First-principles data

| Crystal | Symmetry | System | Method | Result |
|---|---|---|---|---|
| Ag2O6TiW | #74 | ISPIN = 1 | r2SCAN meta-GGA | density 6.81 g/cc; atomisation energy per atom 5.44 eV per atom |
| Au4La2O2Ti | #2 | - | r2SCAN meta-GGA | density 11.33 g/cc; ΔE vs. competing phases 84 meV atom⁻¹; atomisation energy per atom 5.25 eV per atom; N(E_F) 0.35 per eV per atom |
| KMo4O6 | P4/mbm | no spin | r2SCAN meta-GGA | density 6.45 g/cc; atomisation energy per atom 5.60 eV per atom; N(E_F) 0.281 per eV per atom |
| Pd3Ge | Cmcm | - | r2SCAN meta-GGA | density 10.15 g/cc; atomisation energy per atom 4.44 eV per atom; N(E_F) 0.291 per eV per atom |
| C14 Laves phase LuRu2 | - | - | r2SCAN meta-GGA | density 12.29 g/cc; ΔE vs. competing phases -95 meV atom⁻¹; atomisation energy per atom 6.03 eV per atom; N(E_F) 1.00 per eV per atom |
| Co6O7 | #12 | - | r²SCAN+U+rVV10 | density 5.72 g/cc; ΔE vs. competing phases 140 meV atom⁻¹ |
| LiMgO6SbTi | #146 | - | r²SCAN+U | density 4.61 g/cc; ΔE vs. competing phases 25 meV atom⁻¹ |
| BLaRh | #160 | - | r2SCAN meta-GGA | density 7.74 g/cc; ΔE vs. competing phases 295 meV atom⁻¹; atomisation energy per atom 5.64 eV per atom; N(E_F) 0.70 per eV per atom |
| InLi4O2 | #71 | - | r2SCAN meta-GGA | density 3.59 g/cc; ΔE vs. competing phases 95 meV atom⁻¹; atomisation energy per atom 3.66 eV per atom; N(E_F) 0.08 per eV per atom |
| Bi2RuO7 | Ima2 | - | r²SCAN+rVV10 | density 6.87 g/cc; ΔE vs. competing phases 173 meV atom⁻¹; atomisation energy per atom 4.11 eV per atom |
| AlHoTi2 | #2 | ISPIN = 1 | r2SCAN meta-GGA | density 5.87 g/cc; N(E_F) 1.132 per eV per atom |
| CrP4Zn3 | #14 | - | r²SCAN+rVV10 | density 4.78 g/cc; ΔE vs. competing phases 79 meV atom⁻¹; atomisation energy per atom 3.15 eV per atom; N(E_F) 0.08 per eV per atom |